Calculated properties

- Sr3CaS4 [Cmmm]: r²SCAN formation enthalpy -2.47 eV per atom
- CsGaSe2 [C2/c], at 2 GPa: r²SCAN (remark: without LO-TO splitting) maximum zone-center phonon frequency (no LO-TO splitting) 296 cm-1
- ScNbO₄ [I4₁/a]: r²SCAN harmonic average of the effective mass of holes over crystal directions 1.848 m_e, total energy with respect to the P2/c structure 29.28 meV per atom
- Mo₂Ru₂CoIrSi₆ [Fmm2], +3.6% shear deformation between [010] and [001]: r²SCAN electronic DOS in a window of about ±0.4 eV centered on the Fermi energy 0.410 states/eV per atom, strain energy per atom 1.999 meV per atom, shear stress τ 1.393 GPa
- In₂Te₅ [I4/m], -4.5% equibiaxial strain in (001): DFT-LDA lowest Γ-point phonon frequency excluding acoustic modes (imaginary reported as negative) 34.93 cm-1
- YPt2Zn3 [Imm2]: GGA-PBEsol calculated Eg 0.00 eV
- SrPtO₃ [Cmcm]: B3LYP calculated Eg 3.05 eV
- K2GeCl6 [I4/m]: HISS+SOC calculated smallest direct gap 3.929 eV
- Sn₃SiGe₄ [Amm2]: AM05 electronic DOS in a window of about ±0.2 eV centered on the Fermi energy 0.079 states/eV per atom
- Cd₂Sn₂As₃Sb [C2]: optB88-vdW formation enthalpy -0.07 eV per atom
- Hf3ScTi4As4 [I4mm], on the lattice of Hf3ScTi4P4: MACE-MPA-0 (machine-learned potential) (remark: without LO-TO splitting) maximum zone-center phonon frequency (no LO-TO splitting) 349 cm-1
- Sn₃Pt₂S₈Se₂ [P3m1], uniaxial [112̄0] strain of -1.5%, laterally clamped: DD-r2SCANH calculated Eg 1.20 eV